We ran PET-OMAD-S (machine-learned potential) on Al₃Hf₂Sc (Imma) and found that its G_Hill is 55.59 GPa, its E_Hill is 139.8 GPa, its maximum phonon frequency at Γ (simulation cell) is 319.6 cm-1, its νH is 0.258, its longitudinal wave velocity of the polycrystalline aggregate is 4.857 km/s and its isotropic aggregate VS is 2.775 km/s.
When YPtP (P-6m2) is calculated with r²SCAN, the volume per atom is 19.0 A^3/atom.
We ran HSE on the CoTi(100) surface (Pnma) (10.4 Å thin film) and found that its density of states within about 0.2 eV of the Fermi energy is 0.468 states/eV per atom.
When the (010) surface of YHfNi2Al4 (Amm2) (6.1 Å film) is calculated with HSE, the calculated band gap is 0.00 eV.